DFT results

When Ag2 I4 Zn1 in Fddd is calculated with HSE06, the calculated lowest direct bandgap is 2.66 eV.
When O4 Rb4 Ti1 in P-421c is calculated with HSE06, the calculated lowest direct bandgap is 4.67 eV.
When Br5 Cl1 Sr3 in P4/nmm is calculated with HSE06, the calculated lowest direct bandgap is 5.51 eV.
When Ba1 C1 N2 in Pnnm is calculated with HSE06, the calculated lowest direct bandgap is 5.24 eV.
We ran HSE06 on Bi1 Ca2 I1 in C2/c and found that its calculated lowest direct bandgap is 1.56 eV.
When Li6(SO4)2S in C2 is calculated with r²SCAN, the calculated lowest direct bandgap is 4.61 eV.
When YAsO3 in P21/c is calculated with HSE06, the calculated lowest direct bandgap is 3.94 eV.
When N1 P1 Th1 Zn1 in P4/nmm is calculated with r²SCAN, the calculated lowest direct bandgap is 0.63 eV.
We ran r²SCAN on O4 Pb1 Ti1 in P21/c and found that its calculated lowest direct bandgap is 1.48 eV.
When TlCuRh2Se4 in R3m is calculated with HSE06, the calculated lowest direct bandgap is 1.16 eV.
When Cl5 Mg4 P1 in C2/m is calculated with HSE06, the calculated lowest direct bandgap is 2.88 eV.
When CaBeO2 in P3121 is calculated with r²SCAN, the calculated lowest direct bandgap is 6.05 eV.
When Al1 F6 Tl1 in R-3 is calculated with HSE06, the calculated lowest direct bandgap is 5.33 eV.
When F6 Hf1 Rb2 in P-3m1 is calculated with r²SCAN, the calculated lowest direct bandgap is 8.20 eV.
When ordered Ba0.5Sr0.5O in R-3m is calculated with r²SCAN, the calculated lowest direct bandgap is 3.03 eV.
When As1 O4 Tl3 in P63 is calculated with HSE06, the calculated lowest direct bandgap is 3.48 eV.